| Crystal | System | Method | Remark | Result |
|---|---|---|---|---|
| vacuum-separated HfO2 (111) slab containing 5 cation planes and constructed from the non-centrosymmetric orthorhombic structure (space group Pca2_1) | bare slab, in-plane cell relaxed, areas taken before relaxation, polar axis [001] | one-shot HSE06 on r2SCAN+rVV10 orbitals and geometries | not checked against measurements; includes the effect of the field from its faces' net charge | slab energy in excess of the bulk crystal divided by the total area of both surfaces 1.328 J/m²; energy with respect to the bulk monoclinic (P21/c) phase 444.3 meV per cation |
| T-phase (P42/nmc) Hf0.5Zr0.5O2 (110) film with 6 layers of metal ions and vacuum on both sides | indexed on a 3.6 × 3.6 × 5.2 Å cell, Hf and Zr in alternate planes, with 1 × (3 O replaced by 2 N) on each face per 26 Å² cell | LDA on r2SCAN+rVV10 geometries | not checked against measurements; the film left that phase as it relaxed, and what it became depends on the search | area-normalized excess energy ΔE/2A (average of both faces, relative to the crystal and free NH3 and H2O at 0 K) 4.782 J/m²; energy with respect to the bulk monoclinic (P21/c) phase and isolated NH3 and H2O molecules at 0 K 1389.3 meV per cation; E_sub per 2 N replacing 3 O (bare film reference, NH3 source, H2O by-product, negative if favorable) 4.245 eV; magnitude of the vacuum-level step across the film 0.04 eV |
| a free-standing (001) film of 6 cation layers cut from polar orthorhombic (Pca21) ZrO2 | polar axis c, with 1 × (O added as a peroxide) on each face per 27 Å² cell, faces named by its polarization as cut | r2SCAN on r2SCAN+rVV10 geometries | not checked against measurements; the film left that phase as it relaxed, and what it became depends on the search | slab energy in excess of the bulk crystal and free O2 at 0 K, divided by the total area of both surfaces 1.546 J/m²; energy above the monoclinic bulk (space group P21/c), with O2 referenced to the free molecule at 0 K 479.3 meV per cation; vacuum level difference between the polar faces (positive minus negative) -0.12 eV |